Task: estimate the optB88-vdW//rev-vdW-DF2 result for the H-transfer step from adsorbed CH$_{2}$NC(CH$_{3}$)NC to the Ru(0001) surface, CH$_{2}$NC(CH$_{3}$)NC* → CHNC(CH$_{3}$)NC* + H* (remark: not checked against measurements).
Answer: reaction energy relative to isolated adsorbed species, without coadsorbate interactions -0.26 eV

Task: estimate the rev-vdW-DF2 result for decomposition of surface-bound CH into carbon and H adatoms on Mo(110) (remark: not checked against measurements).
Answer: reaction energy relative to isolated adsorbed species, without coadsorbate interactions -0.01 eV